Simulation summary

We ran r2SCAN on r2SCAN+rVV10 geometries on one He atom in non-crystalline La2Si2O7 (remark: not checked against measurements; a learned potential made the glass) and found that its median lowest-site insertion energy E_ins (5 cells, free-gas reference, negative = bound) is 0.08 eV. We ran DFT (r2SCAN) on Ir_Ge in alpha-quartz GeO2 (remark: this charge state isn't settled) and found that its nearest-neighbour Ir–O distance, charge state +3 is 1.70 angstrom, its displacement of Ir from the lattice site in charge state +3 is 0.49 angstrom, its nearest-neighbour Ir–O distance, charge state +2 is 1.71 angstrom, its displacement of Ir from the lattice site in charge state +2 is 0.35 angstrom, its nearest-neighbour Ir–O distance, charge state +1 is 1.81 angstrom and its displacement of Ir from the lattice site in charge state +1 is 0.32 angstrom. When cobalt atoms randomly occupying copper lattice sites in Cu [Fm-3m] (12.0 per 100 lattice sites, begun with parallel moments) is calculated with LDA on PBEsol geometries (remark: from only two cells), the N(EF) is 0.57 states/(eV atom). We ran hybrid DFT (HSE06) on Pd_Zn in wurtzite OZn [P6_3mc] (charge +2, spin 1, about C3v symmetry, nucleus: O with 4 Zn at 1.94 to 1.98 Å, 4.97 Å from the atom with the most spin, mean of 6 alike) and found that its ¹⁷O isotropic hyperfine coupling constant is -1.34 MHz, its anisotropic ¹⁷O hyperfine coupling constant b (A∥ = a + 2b) is -1.15 MHz, its ¹⁷O CQ is -0.39 MHz, its EFG asymmetry parameter η is 0.32, its N↑ − N↓ in the atom's Voronoi cell is 0.012 electrons and its spin-up minus spin-down p occupation in the atom's PAW sphere is 0.011 electrons. We ran DFT (r2SCAN) on near-interfacial V_O defect with one F atom added, a-ZrO2 on a-SiO2 (1.2 Å into the amorphous ZrO2 from interface 1) (remark: one site in one model; shallow levels aren't counted; includes a wider rearrangement of the stack; its depth differs with its charge) and found that its stable charge state q for any EF in the a-ZrO2 gap is 1 e. When an O atom (bonded to 4 Zn at 1.88 to 2.03 Å) in amorphous In-Zn mixed oxide with a molar In-to-Zn ratio of 1:5 (defect-free, quenched sample 4) is calculated with r2SCAN with semicore states (remark: such values missed their lab check; a learned potential made the glass), the ¹⁷O quadrupolar coupling constant C_Q is -1.51 MHz. We ran PBEsol ΔSCF on r2SCAN+rVV10 geometries on a Ta atom (bonded to 5 Cl, and to O of the surface) of intact adsorbed TaCl5 on clean anatase TiO2(101) surface (coverage 0.86 per nm²) (remark: its lab check passed, but had no case like this; its calibration, in a metal, may not carry over; less sure for a transition metal in a compound) and found that its Ta 4f7/2 core ionization energy (relative to the vacuum level of the surface with no adsorbate, calibrated using one experimental peak) is 31.58 eV. When a freestanding (111) film of cubic-phase CeO2 (fluorite, space group Fm-3m) with a thickness of 5 cation layers (at +2% biaxial strain, bare) is calculated with r2SCAN+rVV10 (remark: not checked against measurements), the effective CN in cation plane 1, numbered from the surface inward and averaged over both faces is 6.9, the effective CN in cation plane 2, numbered from the surface inward and averaged over both faces is 7.9 and the effective CN in cation plane 3, numbered from the surface inward and averaged over both faces is 7.9. We ran r2SCAN+rVV10 on Mg_6 on bare Ge(100)-p(2×2) with tilted (buckled) dimers (unreacted with the surface) (remark: this method missed its lab check; an atom lies within the surface; may include a change of the surface itself; a larger cell may hold a lower, longer shape; rests on an intact structure that is metastable against reacting with the surface; the flat form isn't level) and found that its energy of the heaped or upright form relative to the flat-lying form is 0.65 eV. We ran PBEsol on HSE06 geometries on the (Zr_Si–Zr_Si) defect complex in alpha-quartz O2Si [P3_221] (charge +1, spin 1/2, about C1 symmetry, nucleus: O with 1 Si at 1.62 Å and 1 Zr at 1.93 Å, 2.47 Å from the atom with the most spin) and found that its ¹⁷O isotropic hyperfine coupling constant is -16.3 MHz, its anisotropic ¹⁷O hyperfine coupling constant b (A∥ = a + 2b) is -19.6 MHz, its ¹⁷O CQ is -2.12 MHz and its N↑ − N↓ in the atom's Voronoi cell is 0.121 electrons. When a C atom (bonded to 2 H and C, and to N of the surface) of intact adsorbed C2H4 on bare β-Si3N4(0001) (coverage 0.67 per nm²) is calculated with r2SCAN ΔSCF on r2SCAN+rVV10 geometries (remark: its lab check passed, but had no case like this; the surface is metastable, as it has a lower form), the C 1s core ionization energy (relative to the vacuum level of the surface with no adsorbate, calibrated using one experimental peak) is 291.43 eV. We ran DFT (r2SCAN) on interstitial H next to interstitial H in CaF2 [Fm-3m] (charge 0, D3d symmetry, atom: one of the defect's two H, with 1 H and 3 Ca as neighbours) and found that its Einstein wavenumber ν̃_E in the stiffest direction with the remaining atoms held fixed is 3244 1/cm, its middle principal Einstein frequency of the atom with the rest of the lattice held fixed is 585 1/cm and its Einstein wavenumber along the softest principal axis (all other atoms fixed) is 565 1/cm. When a lone Bi ad-atom directly on MgO(100), with no layer in between is calculated with rev-vdW-DF2 (remark: the same calculation in r2SCAN+rVV10 missed its lab check on metal adatoms), the E_ads (vs. isolated atom, negative = bound) is -0.526 eV. When an O atom (neighbours Ga at 1.85 Å (which has 4 O), Zn at 1.93 Å (4 O), In at 2.17 Å (6 O); 3.27 Å from the defect) at an O vacancy (charge 0; the missing O was bonded to 1 Ga and 2 Zn; nearest metals Ga at 1.6 Å, Zn at 1.7 Å, Zn at 2.1 Å, Zn at 2.9 Å and Ga at 3.0 Å) in a-InGaZnO4 at a low density of 5.24 g/cm³ (1 eV broadening, energy scale calibrated to ZnO's measured peak) is calculated with r2SCAN with a full core hole (remark: not checked against measurements; a learned potential made the glass; includes a lasting rearrangement of the glass), the X-ray absorption cross-section σ at O K-edge peak 1 of 3 is 1.07 Mb, the oxygen K-edge photoabsorption cross section at peak 2 of 3 is 0.38 Mb and the σ_peak (O K-edge XAS, peak 3 of 3) is 0.40 Mb. When the (Y_Hf–Sr_Hf) defect complex in o-HfO2 [Pca2_1] (charge 0, spin 1/2, about C1 symmetry, nucleus: Y with 8 O at 2.10 to 2.53 Å, part of the defect, 4.34 Å from the atom with the most spin) is calculated with DD-PBE0 on HSE06 geometries (remark: a lower, rearranged state exists; the electron may be partly the host's own), the N↑ − N↓ in the atom's Voronoi cell is 0.001 electrons. We ran RPBE//rev-vdW-DF2 on Zn(C2H5)2/Mo(110) with 2.3 acac nm⁻² preadsorbed (1.75 nm² cell, acac: acetylacetonate) (remark: the same calculation in rev-vdW-DF2 missed its lab check on clean surfaces; it may split as it lands; an adsorbed state may be short-lived; the layer has a lower arrangement that the search missed; the clean surface's cell may differ in width) and found that its coverage-induced change in adsorption energy from the clean surface (positive if weaker) is 1.22 eV. When the intermediate in the aqueous cleavage of the B-O bond of BF2-OSi(OH)3 (a cluster model of borosilicate glass) by F⁻ (3 further explicit waters, etchant at 1 mol/L, associative path; at this point: adduct) is calculated with B3LYP-D4/C-PCM, the r(B–O_leaving) is 1.439 angstrom. We ran LAK on r2SCAN geometries on an In atom (bonded to 5 O; to 6 O without the defect; 3.42 Å from the defect) at an O vacancy (charge +2; the missing O was bonded to 2 In and 1 Ga; nearest metals In at 2.3 Å, Ga at 2.3 Å, In at 2.4 Å, Ga at 3.2 Å and In at 3.4 Å) in amorphous In-Ga mixed oxide with a molar In-to-Ga ratio of 3:1 (remark: such values missed their lab check, which had only other elements; a learned potential made the glass; includes a lasting rearrangement of the glass) and found that its quadrupole coupling constant C_Q of ¹¹⁵In is -251 MHz. When (0001)-oriented wurtzite Zn0.67Mg0.33O between short-circuited iridium-terminated IrAl(001) electrodes (8 cation planes thick, ordered alloy with zigzag chains of the rarer cation, CsCl-type IrAl strained to fit the film, abrupt single-domain model) is calculated with PBEsol on r2SCAN+rVV10 geometries (remark: the same calculation in r2SCAN+rVV10 missed its lab check; the electrode is strained by up to 6.2%; a band edge is near the Fermi level in r2SCAN+rVV10, so carriers may spill into the film; includes any change in the interface's bonding), the n-type SBH difference between polarization states (away from minus toward the electrode) is -0.73 eV. We ran RPBE ΔSCF on r2SCAN+rVV10 geometries on an O atom (bonded to Mo, and to 3 Co of the surface) of intact adsorbed MoOCl4 on Co(0001) (clean surface) (coverage 1.19 per nm²) (remark: not checked against measurements; at best metastable, as a reacted form is lower) and found that its O 1s BE shift (after adding the work function of the surface without adsorbates, reference: O attached to Mo in MoOCl4 vapor) is -3.49 eV. We ran transition-state theory on PBEsol on a single Bi adatom at a B step (with a triangular microfacet) of Hf(0001) (remark: the same calculation in r2SCAN+rVV10 missed its lab check on barriers) and found that its terrace site-to-site jump frequency per path at 25 °C is 1.4e+10 s⁻¹ and its terrace site-to-site jump frequency per path at 100 °C is 3.3e+10 s⁻¹. When an O atom (bonded to 1 Ga and 2 Zn; 3.27 Å from the defect) at an O vacancy holding one H (charge -1; as H on metal; the missing O was bonded to 3 Ga; nearest metals Ga at 1.5 Å, Ga at 1.9 Å, Ga at 2.0 Å, Zn at 2.5 Å and Zn at 3.4 Å) in amorphous Ga-Zn mixed oxide with a molar Ga-to-Zn ratio of 1:2 is calculated with DFT (r2SCAN) (remark: not checked against measurements; a learned potential made the glass; it may ionize in a larger cell; metals trap two of the electrons, and in HSE06 such forms are almost never as stable as charge +1; without the cell's charged background, about 0.2 eV higher per unit of positive charge; with the core hole its sign may differ), the O 1s binding energy shift in the initial-state approximation, relative to the O mean in the pristine film is -1.02 eV and the change in the atom's initial-state O 1s binding energy on introducing the defect is -0.43 eV. We ran DFT-PBEsol on Ti diffusion along the Σ5 (210)[001] symmetric tilt grain boundary in fcc Ir (remark: the same calculation in r2SCAN missed its lab check) and found that its energy of Ti in the substitutional position above its ground-state configuration there is 0.00 eV, its energy difference between the substitutional Ti–vacancy pair on Ir sites and the most stable state of Ti there is 1.32 eV and its energy of interstitial or interstitialcy Ti above the most favourable Ti configuration there is 1.74 eV. When a Cl atom (in Cl2Si; bonded to Si; one of 2 alike) of reacted SiH2Cl2 (split into Cl2Si (on Pt) and 2 × H (on Pt)) on Pt(111) (clean surface) (coverage 0.94 per nm²) is calculated with PBEsol ΔSCF on r2SCAN+rVV10 geometries (remark: not checked against measurements; other products may be lower), the Cl 2p3/2 BE shift (after adding the work function of the surface without adsorbates, reference: Cl attached to Si in SiH2Cl2 vapor) is -1.91 eV. We ran HSE06 on r2SCAN geometries on an O atom (neighbours In at 2.08 Å (which has 5 O), In at 2.09 Å (4 O), In at 2.18 Å (6 O); 2.61 Å from the defect) at an O vacancy (charge 0; the missing O was bonded to 3 In and 1 Zn; nearest metals In at 1.7 Å, Zn at 1.9 Å, In at 2.5 Å, In at 2.6 Å and In at 3.2 Å) in amorphous In-Ga-Zn oxide (In:Ga:Zn = 2:1:3) (remark: such values missed their lab check; a learned potential made the glass; includes a lasting rearrangement of the glass) and found that its ¹⁷O quadrupolar coupling constant C_Q is 3.80 MHz and its EFG asymmetry parameter η is 0.67. When the (Zn_Al–Ti_Al) defect complex in wurtzite AlN (charge +1, spin 1/2, about Cs symmetry, nucleus: N with 3 Al at 1.90 to 1.91 Å and 1 Zn at 2.21 Å, with the most spin) is calculated with r2SCAN on HSE06 geometries, the ¹⁴N nuclear quadrupole coupling constant is 4.75 MHz and the N↑ − N↓ in the atom's Voronoi cell is 0.521 electrons. When the aqueous cleavage of the Si-H bond of Si(OSiH3)2(SiH3)-H (a cluster model of silicon's native oxide) by acid hydrolysis with H3O⁺ (3 further explicit waters, etchant at 1 mol/L, direct path with no adduct) is calculated with ωB97M-V/SMD//B3LYP-D4 (remark: this method missed its lab check; probably too high, as the hydronium must stay beside the bond), the largest free energy barrier at 25 °C measured from the reactants or any preceding minimum is 122.6 kJ/mol, the log10(k_Eyring/s⁻¹) per bond at 25 °C with 1 mol/L etchant is -8.7 and the Eyring log(k2/M⁻¹ s⁻¹) per bond at 25 °C and infinite dilution is -8.7. We ran DFT (r2SCAN) on hcp Ru (10-11)[1-210] symmetric tilt grain boundary containing Cr (substituting for Ru 2.3 Å from the boundary plane, one solute atom per 0.66 nm²) (remark: this method missed its lab check) and found that its ΔE_seg (bulk Ru substitutional reference, negative = exothermic segregation) is -0.03 eV. When Sn on Zn's site in ZnTe [F-43m] (in its lowest form at each charge) is calculated with DD-r2SCAN (remark: not checked against measurements), the diagonal component of the isotropic elastic dipole tensor, P11 = P22 = P33 (charge state 0, positive for lattice expansion) is 9.1 eV. When arsenic vacancy near the Al2O3/In0.5Ga0.5As(110) interface (7.1 Å into the In0.5Ga0.5As from interface 1, the upper (110) face of In0.5Ga0.5As against Al2O3, at a site bonded to 2 Ga + 2 In) is calculated with TASK (remark: one site in one model; one charge is only metastable; includes a wider rearrangement of the stack; the same calculation in HSE06 missed its lab check), the Et − Ev (-1/-2), In0.5Ga0.5As is 1.19 eV, the Et − Ev (-1/-3), In0.5Ga0.5As is 1.10 eV and the Et − Ev (-2/-3), In0.5Ga0.5As is 1.01 eV. When the SiCl2/monoclinic ZrO2(-111) adsorption system, bare surface (coverage 0.75 per nm², intact) is calculated with r2SCAN+rVV10, the net QTAIM charge of the adsorbate is 0.11 e and the vacuum energy level shift on adsorption is 0.50 eV. When the band of the umbrella of CH3 bonded to Si (3 modes per cell) at the reacting site after the step SiMe3(NMe2) → SiMe3* + NMe2* on Ag(111) (clean) (1.2 nm² cell) is calculated with rev-vdW-DF2 (remark: such values missed their lab check in r2SCAN+rVV10; the product may have lower forms), the intensity-weighted mean harmonic frequency is 1225 1/cm.